Simulation summary

We ran B1WC on Cs3SbS3 [R3m] and found that its calculated direct band gap is 3.574 eV.